{"formula": "subsurface interstitial H under the Ru(10-10) surface", "case": "the most weakly bound atom of an adsorbed layer of 14.4 H atoms/nm² (10 per cell), with the others left on the surface, most stable site 2.15 to 4.3 Å deep", "xc": "rev-vdW-DF2", "vibrational frequency of H in the fixed host (lowest of three modes) [cm⁻¹]": 831, "vibrational frequency of H in the fixed host (middle of three modes) [cm⁻¹]": 949, "vibrational frequency of H in the fixed host (highest of three modes) [cm⁻¹]": 974}
{"formula": "subsurface interstitial H under the Pd(111) surface", "case": "the most weakly bound atom of an adsorbed layer of 15.1 H atoms/nm² (9 per cell), with the others left on the surface, most stable site 2.15 to 4.3 Å deep", "xc": "rev-vdW-DF2", "vibrational frequency of H in the fixed host (lowest of three modes) [cm⁻¹]": 302, "vibrational frequency of H in the fixed host (middle of three modes) [cm⁻¹]": 308, "vibrational frequency of H in the fixed host (highest of three modes) [cm⁻¹]": 362}